{"formula": "tetragonal Na₃SbS₄", "sg": "P4̄2₁c", "xc": "rVV10", "remark": "without LO-TO splitting", "ω_max(Γ) [1/cm]": 363}